## MgO₆Zn₅ in Cm, temperature: 300, bands: hse06, carriers: electrons, doping: 19
phonons at Γ and the response to a field (r2SCAN) results
static permittivity, as AMSET was given it: 8.4
polar phonon's effective energy: 71 meV

## InO₆Pb₂Ta in R3, temperature: 300, bands: hse06, carriers: holes, doping: 19
phonons at Γ and the response to a field (r2SCAN) results
static permittivity, as AMSET was given it: 70.0
polar phonon's effective energy: 48 meV

## Be₄Se₅Zn in R3m, temperature: 300, bands: hse06, carriers: holes, doping: 19
phonons at Γ and the response to a field (r2SCAN) results
static permittivity, as AMSET was given it: 7.8
polar phonon's effective energy: 53 meV

## O₁₂Pb₃SrTi₄ in I4mm, temperature: 300, bands: hse06, carriers: holes, doping: 19
phonons at Γ and the response to a field (r2SCAN) results
static permittivity, as AMSET was given it: 40.1
polar phonon's effective energy: 62 meV

## NaSbTe₂ in R-3m, temperature: 600, carriers: holes, doping: 19
phonons at Γ and the response to a field (r2SCAN+rVV10) results
static permittivity, as AMSET was given it: 66.3
polar phonon's effective energy: 20 meV

## Cl₆LiNb in R-3, temperature: 900, bands: hse06, carriers: holes, doping: 19
phonons at Γ and the response to a field (r2SCAN+rVV10) results
static permittivity, as AMSET was given it: 14.9
polar phonon's effective energy: 37 meV

## Se₂Sn in Pmc2₁, temperature: 300, bands: hse06, carriers: electrons, doping: 19
phonons at Γ and the response to a field (r2SCAN+rVV10) results
static permittivity, as AMSET was given it: 10.9
polar phonon's effective energy: 13 meV

## GePbTe₂ in R3m, temperature: 300, carriers: holes, doping: 19
phonons at Γ and the response to a field (r2SCAN+rVV10) results
static permittivity, as AMSET was given it: 194.6
polar phonon's effective energy: 17 meV